[r²SCAN+rVV10] amorphous SiO2 surface with an OH density of 4.1 nm⁻², MoO2Cl2 adsorbed on a full inhibitor layer of (dimethylamino)trimethylsilane (bound by SiMe3(NMe2) + H* → SiC3H9* + C2H7N; 2.8 per nm²), 1.45 nm² surface unit cell (remark: not checked against measurements; one patch of a glass that a learned potential made; the slab has a lower form): molecular adsorption energy, E(surface + molecule) − E(surface) − E(molecule) = -0.44 eV